Simulation summary

crystal  symmetry  case  method  RMS displacement of Na along one axis at 298 K (r2SCAN+rVV10) [Å]
NaAuTe  Pnma  element: Na  r2SCAN+rVV10, harmonic  0.205
NaInTe  Cmcm  -  r2SCAN+rVV10, harmonic  0.190